Formula & Space group & System & Theory & Result \\
\hline
β′-Mg9Si5 & - & Mn_Si (site 3 of 3), 1 in 10 & PBEsol & density of states within about 0.4 eV of the Fermi level 0.349 states/eV per atom; spin polarisation near the Fermi level -35.56 %; net spin moment of the cell 3.593 μB; largest spin moment on one atom 3.434 μB \\
Al8CuPt2Rh & P422 & Ni_Pt (next to 8 Al and 2 Cu), 1 in 4 & r²SCAN & density of states within about 0.4 eV of the Fermi level 0.404 states/eV per atom \\